Calculated properties

With HSE06 ΔSCF on r²SCAN+rVV10 geometries, we obtain for a surface Hf atom (bonded to 6 O and H; 0.9 Å below the adsorbate-free surface's top heavy atom; one of 2 alike) beside intact adsorbed trisilylamine on bare monoclinic HfO2(-111) (coverage 0.76 per nm²) (remark: its lab check passed, but had no case like this; its calibration, in a metal, may not carry over; at best metastable, as a reacted form is lower; less sure for a transition metal in a compound) a core-level Hf 4f7/2 binding energy (from the vacuum level of the adsorbate-free surface, calibrated to one measured line) of 21.62 eV.
With r2SCAN, we obtain for Sn on C's site at the 30° Shockley partial in C (Fd-3m) (Burgers vector 1/6⟨112⟩, line along ⟨110⟩, glide plane (111), core structure: glide set, with its core atoms paired along the line, one defect per 10.1 Å of line) a distance from Sn to its nearest atom (at the core, charge 0) of 1.90 Å, a Löwdin charge of Sn (at the core, charge 0) of 1.35 e, a distance of its best site from the core's centre (charge 0) of 1.7 Å and an excess Voronoi volume of its best site in the clean core (charge 0) of 8.4 %.
Calculations on the Mo_Al defect in zinc blende AlSb (charge +1, 2 unpaired electrons, no free-carrier scattering, 1e20 defects/cm³) with PBEsol (partly with r²SCAN force constants) + T-matrix and Boltzmann transport (remark: the same calculation in r2SCAN missed its lab check on dopants that give free carriers; the defect's scattering is probably a little low; leaves out scattering by the defect's spin or reorientation) yield a mean phonon-defect scattering rate (0.5 THz) of 0.12 ns⁻¹, a mean phonon-defect scattering rate (1 THz) of 2.8 ns⁻¹, a mean phonon-defect scattering rate (1.5 THz) of 73 ns⁻¹, a mean phonon-defect scattering rate (2 THz) of 53 ns⁻¹ and a mean phonon-defect scattering rate (3 THz) of 18 ns⁻¹.
Calculations on the ligand transfer F* + NbCl5 → Cl* + NbFCl4, which hands Cl to a top Al atom (originally bonded to 5 F) on α-AlF3(01-12) at its fivefold site (1.92 nm² cell) with rev-vdW-DF2//r²SCAN+rVV10 (remark: not checked against measurements; the ligand ends on another atom) yield a reaction energy (from the separated reactants to the separated products) of 0.13 eV.
With ωB97M-V//ωB97X-D3(BJ), we obtain for the protolytic elimination of HCl from Mo(OH)Cl₄ + H₂O to form Mo(OH)₂Cl₃ in the gas phase (remark: this method missed its lab check on activation energies) an activation enthalpy at 298 K (from separated reactants, doublet path) of 2.7 kJ/mol.
With r2SCAN, we obtain for In at the Σ5 symmetric tilt grain boundary on the (310) plane with [001] tilt axis in fcc Ir (one solute atom per 0.94 nm²) (remark: this method missed its lab check) a segregation energy from a substitutional site in bulk Ir (negative if bound) (most stable site) of -1.15 eV.
With rev-vdW-DF2, we obtain for the band of the symmetric Rh-Al stretch of Al bonded to two C and three Rh (mixed with the motion of the slab's own bonds; one mode per cell) at the reacting site after the step AlMe3 → AlMe2* + Me* on bare (111)-oriented Rh (1.0 nm² cell) (remark: such values missed their lab check in r2SCAN+rVV10; the product may have lower forms) a harmonic wavenumber of 304 cm-1.
Calculations on Co on Hf's site in HfZrO4 (P-1) (an ordered alloy, with the pure elements as reservoirs) with rev-vdW-DF2 with HSE06 band edges (remark: not checked against measurements) yield a formation energy with Fermi level in mid gap of 8.92 eV and a most stable charge with Fermi level in mid gap of -2 e.
With DD-PBE0 on HSE06 geometries, we obtain for the Be_Si defect in Si-I (charge -1, spin 1/2, about Cs symmetry, nucleus: Si with 4 Si at 2.36 to 2.38 Å, 5.78 Å from the atom with the most spin, mean of 2 alike) (remark: probably depends on the cell's size) a net spin on the atom (in its Voronoi cell) of 0.030 electrons.
Calculations on the reaction MoF6(g) + 2 NH3(g) → MoN(s) + 1/2 N2(g) + 6 HF(g) with rev-vdW-DF2 (remark: this method missed its lab check, putting depositions too far uphill) yield an electronic reaction energy of 1.98 eV, a reaction free energy with each gas at 1 bar (200 °C) of -0.50 eV, a reaction free energy with each gas at 1 bar (300 °C) of -0.96 eV and a reaction free energy with each gas at 1 bar (400 °C) of -1.43 eV.
With r2SCAN, we obtain for the Beᵢ defect in cubic Mo₃Si (Pm-3n) a Bader charge of Be of 1.25 e, a magnetic moment of Be of 0 μB, a relaxation volume of 11.4 Å³, a shortest Be-Mo distance of 2.01 Å and a shortest Be-Si distance of 2.23 Å.
Calculations on a Ga atom (bonded to 4 O; 3.36 Å from the defect) at interstitial H (charge -1; as H on metal; nearest metals Zn at 1.7 Å, Ga at 1.7 Å, Ga at 3.2 Å, Ga at 3.3 Å and Ga at 3.4 Å) in amorphous gallium-zinc oxide (2:1 Ga:Zn) with HSE06 on r²SCAN geometries (remark: such values missed their lab check; a learned potential made the glass; usually not the lowest form at this charge; includes a lasting rearrangement of the glass) yield a quadrupole coupling C_Q of ⁷¹Ga of 24.6 MHz.
With optB88-vdW//rev-vdW-DF2, we obtain for the reaction Ru(dmpd)2* → Ru(dmpd)* + dmpd* on Ru(10-11) (dmpd: 2,4-dimethylpentadienyl) (remark: this method puts whole depositions too far uphill) a reaction energy (each species adsorbed separately) of -3.63 eV.
Calculations on a Si atom (bonded to 2 H and 2 N, and to O of the surface) of intact adsorbed SiH2(NEt2)2 on amorphous InGaZnO4 with 6.9 OH per nm² (coverage 0.43 per nm²) with PBEsol ΔSCF on r²SCAN+rVV10 geometries (remark: not checked against measurements; one small patch, and a learned potential made the glass; the surface is metastable, as it has a lower form; at best metastable, as a reacted form is lower; a bond of the surface opens) yield a core-level Si 2p3/2 binding-energy shift (relative to Si bonded to 2 H and 2 N in gaseous SiH2(NEt2)2) of -0.86 eV.
With HSE06, we obtain for the In_Sn defect in cassiterite (O₂Sn) (charge 0, spin 1/2, about Cs symmetry, nucleus: Sn with 6 O at 2.06 to 2.08 Å, 3.69 Å from the atom with the most spin) a net spin on the atom (in its Voronoi cell) of 0.000 electrons.
Calculations on an O atom (bonded to 2 In and 2 Zn at 1.96 to 2.18 Å) in amorphous In-Zn oxide (In:Zn = 1:1) (defect-free, quenched sample 6) with r2SCAN (remark: such values missed their lab check; a learned potential made the glass) yield a quadrupole coupling C_Q of ¹⁷O of 1.97 MHz and a field-gradient asymmetry η of 0.21.